NaPSe2 (R3m); RPA@r²SCAN; heat of formation -0.40 eV atom⁻¹